transition-state theory on optB88-vdW//r2SCAN+rVV10 run on amorphous SiO2 with 4.1 OH per nm², reaction Mo(cht)(CO)3 → Mo(cht)(CO)2* + CO (Mo(cht)(CO)3 = tricarbonyl(cycloheptatriene)molybdenum) at a full inhibitor layer of bis(dimethylamino)dimethylsilane (bound by SiMe2(NMe2)2 + H* → SiC4H12N* + C2H7N; 2.1 per nm²), less one molecule per cell,, 1.45 nm² cell, gas at 10 Pa (remark: not checked against measurements; a lower path may exist; an unconfirmed saddle; one patch of a glass that a learned potential made; the reference layer relaxed to a lower form; the slab has a lower form; with estimated vibrations) finished: Ea(from adsorbed state, 250 °C) in the Arrhenius rate law = 1.75 eV, log10 of the rate constant from the adsorbed state in s⁻¹ at 250 °C = -4.0, log10 of the reverse rate constant in s⁻¹ at 250 °C = 9.8, log10 γ (γ = reaction probability per collision) at 250 °C = -14.0